First-principles data

| Formula | Space group | Case | Theory | Remark | Work function [eV] | observed |
|---|---|---|---|---|---|---|
| hcp Al(101̄1) surface | - | d_slab = 6.5 Å | r²SCAN | - | 4.19 | Al (phase not stated): work function 4.28 eV (electrode, literature value used for barrier calculation) |
| Ru₃Ta₅(110) surface | P4/mmm, #123 | d_slab = 11.2 Å | r²SCAN+SOC | - | 4.51 | - |
| Co2ZnAl3 | P4/mmm | (110) surface, 4.0 Å film | GGA-PBEsol | - | 4.67 | - |
| ordered Ba₀.₅Ca₀.₅Au(110) surface | P4/mmm, #123 | d_slab = 5.3 Å | GGA-PBEsol | - | 2.42 | - |
| CoNi₂Sn₄(001) surface | C2/m, #12 | d_slab = 10.0 Å | HSEsol+SOC | - | 4.21 | - |
| CdBiSb | P3m1 | (11-20) surface, 10.6 Å film | r²SCAN | - | 4.40 | - |
| Pb4SnTe5 | I4/mmm | (100) surface, 6.8 Å film | r²SCAN | doubtful | 4.21 | - |
| Ba₂IrO₃(100) surface | Immm, #71 | d_slab = 7.7 Å | r²SCAN | - | 3.02 | - |